rev-vdW-DF2 run on orthorhombic Sc4Te3SeCl4 in Fmm2, No. 42 finished: energy of mixing ΔE_mix (reference states: ScSeCl and ScTeCl, both in space group Pmmn) = 9.467 meV per atom